First-principles data

## Pb2SnSe3 in #164, at 3 gigapascals
MACE-MPA-0 (machine-learned potential) results
lowest zone-center optical phonon frequency (negative if imaginary): 48.95 cm^-1

## Sc3GaN4 in #12
DFT (PBEsol) results
lowest zone-center optical phonon frequency (negative if imaginary): 110.4 cm^-1